Formula  Functional  Remark  Thermochemical threshold energy at 0 K [eV]
gas-phase electron-impact dissociative ionization e + GaBr3(CO) → GaBr2(CO)⁺ + Br + 2e  r²SCAN-D4//ωB97X-D3(BJ)  not checked against measurements  10.96
dissociative attachment process e + ZrOI2 → I⁻ + ZrOI in the gas phase  ωB97M-V//ωB97X-D3(BJ)  not checked against measurements  0.66